{"compound": "Sr2ZrNbO6", "space_group": "P4/mmm", "method": "PBE", "energy of formation [eV per atom]": -3.01}
{"compound": "ScIn2Mn3O9", "space_group": "P-3c1", "method": "PBE+U", "energy of formation [eV per atom]": -2.30}